Simulation summary

| crystal | space group | case | method | calculated energy gap for one spin direction at a magnetic metal's surface [eV] |
|---|---|---|---|---|
| Sr2NiO4 | I4/mmm | face: (0 0 1) | the study of a magnetic slab (r2SCAN) | 0.00 |